Sc₂CoRhGa₄ (space group No. 38) | r2SCAN | n(Sc 3d) per atom summed over filled states: 1.8 | occupied Sc 3d band center relative to the Fermi level: -2.03 eV | n(Co 3d) per atom summed over filled states: 7.9 | occupied Co 3d band center relative to the Fermi level: -1.53 eV | n(Rh 4d) per atom summed over filled states: 8.4 | occupied Rh 4d band center relative to the Fermi level: -2.77 eV